Calculated properties

MnPtCuAl, (110) film, about 11 Å thick / PBEsol+DMFT / largest persistent d-electron local moment in the paramagnet: 3.873 μB / largest unscreened (instantaneous) d-shell local moment: 3.961 μB
LaNiBi (F-43m), neutral Bi vacancy, 24-atom cell / PBEsol+DMFT / largest persistent d-electron local moment in the paramagnet: 0.018 μB / largest unscreened (instantaneous) d-shell local moment: 0.964 μB